Compound; Space group; Case; Theory; Remark; Result
IGZO; R3m; Zn-site Y (Y_{Zn}), ordered model, charge +1, no free-carrier scattering, 1e20 defects/cm³, averaged over directions; PBEsol (partly with r²SCAN force constants) + T-matrix and Boltzmann transport; "the same calculation in r2SCAN missed its lab check on dopants that give free carriers; the defect's scattering is probably a little low; the real, disordered material conducts heat much less well"; lattice thermal conductivity at 300 K with defect scattering from force-constant changes only 20.2 W/(m K)
4H-SiC; P63mc; interstitial Mn, 4H polytype, charge +1, no free-carrier scattering, 1e20 defects/cm³, averaged over directions; PBEsol (partly with r²SCAN force constants) + T-matrix and Boltzmann transport; "the same calculation in r2SCAN missed its lab check on dopants that give free carriers; the defect's scattering is probably a little low"; phonon thermal conductivity at 300 K including only the defect's force-constant perturbation and not its mass 317 W/(m K)
corundum (aluminium oxide); -; Mg in an interstitial position (Mg_{i}), charge +2, no free-carrier scattering, 1e20 defects/cm³; HSE06 (partly with r²SCAN force constants) + T-matrix and Boltzmann transport; "the same calculation in r2SCAN missed its lab check on dopants that give free carriers; the defect's scattering is probably a little low"; "phonon thermal conductivity normal to the c-axis at 300 K 30.4 W/(m K); lattice thermal conductivity along the c axis at 300 K 31.3 W/(m K)"
beta-trisilicon tetranitride; -; Si-site Pt (Pt_{Si}), charge -4, Pt relaxed off the site, no free-carrier scattering, averaged over directions; r²SCAN + T-matrix and Boltzmann transport; "this method missed its lab check on dopants that give free carriers; the defect's scattering is probably a little low; rough, as it's largely extrapolated to long waves; this method makes the pure crystal's conductivity far too high"; lattice thermal conductivity at 300 K for a defect concentration of 1 × 10²¹ cm⁻³ 12.9 W/(m K)
magnesia; -; Mg-site Sn (Sn_{Mg}), neutral; PBEsol (partly with r²SCAN force constants) + T-matrix and Boltzmann transport; the same calculation in r2SCAN missed its lab check; "κph (T = 300 K, n_def = 1 × 10¹⁷ cm⁻³) 54.2 W/(m K); κph (T = 300 K, n_def = 1 × 10¹⁸ cm⁻³) 53.8 W/(m K); lattice thermal conductivity (LTC) with 1 × 10^19 defects/cm^3 at T = 300 K 50.7 W/(m K); κL at 300 K with 1 × 10²⁰ defects/cm³ 36.5 W/(m K); lattice thermal conductivity at 300 K for a defect concentration of 1 × 10²¹ cm⁻³ 14.6 W/(m K)"
germanium; -; substitutional O atom (O_{Ge}), neutral, O relaxed off the site; r²SCAN + T-matrix and Boltzmann transport; "this method missed its lab check; rough, as it's largely extrapolated to long waves; rough, as an atom is too loosely held to be harmonic; sensitive to a small gap between the defect's levels"; lattice thermal conductivity at 300 K for a defect concentration of 1 × 10²¹ cm⁻³ 7.18 W/(m K)